DFT results

Fe4O3F5 in Cmcm | r2SCAN+U | effective mass of holes in the c direction 5.3 mₑ | m_h* (∥ a) 23 mₑ
C₇H₁₃Cl₂N₃OPt in P1̄, No. 2 | HSE06 | calculated band gap 4.2 eV
HgRa₂Sn in Fm3̄m, No. 225 | r2SCAN with spin–orbit coupling | r2SCAN gap with SOC 0.23 eV
Cl₂Cs₈O₃ in C2/m, No. 12 | r2SCAN+rVV10 | splitting of the top two valence bands 0.00 eV
CsGd2CuSe3S in Cmcm | r2SCAN+rVV10 | ⟨q_Bader⟩(Cs) 0.77 e | ⟨q_Bader⟩(Gd) 1.86 e | ⟨q_Bader⟩(Cu) 0.40 e | ⟨q_Bader⟩(Se) -1.24 e | ⟨q_Bader⟩(S) -1.18 e
AlMnS₄Zn in Imma, No. 74 | r²SCAN | density of states at the Fermi level 0.23 per eV per atom
Pd₃Pt₄Sb in I4/mmm, No. 139 | r²SCAN | hyperbolic bandwidth 0.00 eV | mean imaginary part of the interband dielectric function from 800 to 2500 nm 70
Cl₆Rb₃Tl in P2₁/c, No. 14 | r2SCAN+rVV10 | stiffness coefficient c44 9.8 GPa | stiffness coefficient c55 9.4 GPa | stiffness coefficient c66 8.1 GPa | stiffness coefficient c15 -0.7 GPa | stiffness coefficient c25 0.8 GPa | stiffness coefficient c35 0.6 GPa